Calculated properties

We ran r2SCAN+rVV10 on the band of the Si-H stretch of SiH bonded to three Si (5 modes per cell) at the reacting site before the step Si-H* + MoCl5 → Si-MoCl4* + HCl on H-terminated Si(100)-(2×1) (one H per dimer atom) (supercell cross-section 1.2 nm²) and found that its ω_harm (intensity-weighted mean) is 2157 cm^-1, its anharmonicity-corrected wavenumber (Morse model) is 2076 cm^-1 and its harmonic band position after H → D exchange is 1552 cm^-1.
We ran PBE0-D3(BJ)/SMD//B3LYP-D4 with no outer waters on the reaction [SiO2(OH)2]²⁻ + C3H6O3 ⇌ [SiO(C3H4O3)(OH)2]²⁻ + H2O in aqueous solution (ligand, in any protonation state: L-lactate) (remark: not checked against measurements, and ωB97M-V/SMD's mean absolute error on binding constants is 8.1 log units) and found that its common logarithm of the reaction equilibrium constant at 25 °C is 14.8.